DFT results

Crystal; Case; Functional; Remark; Initial-state oxygen 1s core-electron binding energy minus its mean value in the film without defects [eV]; Initial-state O 1s core-level binding energy shift relative to the same atom in the defect-free structure [eV]
amorphous gallium zinc oxide with an atomic Ga:Zn ratio of 1:2; "O atom (bonded to 3 Zn; 3.14 Å from the defect) at an O vacancy holding one H (charge +1; as H on metal; the missing O was bonded to 1 Ga and 3 Zn; nearest metals Zn at 1.8 Å, Zn at 1.9 Å, Zn at 2.8 Å, Ga at 3.0 Å and Zn at 3.2 Å)"; DFT-r2SCAN; "not checked against measurements; a learned potential made the glass; includes a lasting rearrangement of the glass; without the cell's charged background, about 0.2 eV higher per unit of positive charge; with the core hole its sign may differ"; -0.57; 0.17
a-InGaZnO (In:Ga:Zn = 1:3:2); "O atom (neighbours Ga at 1.90 Å (which has 4 O), Zn at 2.10 Å (4 O), In at 2.22 Å (5 O), In at 2.26 Å (6 O); 2.76 Å from the defect) at an O vacancy (charge +2; the missing O was bonded to 2 In, 1 Ga and 1 Zn; nearest metals Zn at 2.2 Å, In at 2.3 Å, In at 2.3 Å, Ga at 2.9 Å and Ga at 3.2 Å)"; DFT-r2SCAN; "not checked against measurements; a learned potential made the glass; without the cell's charged background, about 0.2 eV higher per unit of positive charge; with the core hole its sign may differ"; 0.38; 0.61
amorphous In-Zn oxide (In:Zn = 1:2); "O atom (bonded to 1 In and 3 Zn; 2.83 Å from the defect) at interstitial H (charge -1; as a hydroxyl; nearest metals Zn at 2.2 Å, Zn at 2.2 Å, Zn at 2.6 Å, In at 2.7 Å and In at 2.9 Å)"; DFT-r2SCAN; "not checked against measurements; a learned potential made the glass; it may ionize in a larger cell; metals trap two of the electrons, and in HSE06 such forms are almost never as stable as charge +1; without the cell's charged background, about 0.2 eV higher per unit of positive charge; with the core hole its sign may differ"; 0.46; 0.06
amorphous gallium zinc oxide with an atomic Ga:Zn ratio of 1:5; "O atom (bonded to 4 Zn; 3.82 Å from the defect) at interstitial H (charge -1; as a hydroxyl; nearest metals Zn at 2.2 Å, Zn at 2.4 Å, Zn at 2.4 Å, Zn at 2.4 Å and Zn at 2.8 Å)"; DFT-r2SCAN; "not checked against measurements; a learned potential made the glass; it may ionize in a larger cell; metals trap two of the electrons, and in HSE06 such forms are almost never as stable as charge +1; includes a lasting rearrangement of the glass; without the cell's charged background, about 0.2 eV higher per unit of positive charge; with the core hole its sign may differ"; -0.02; 0.15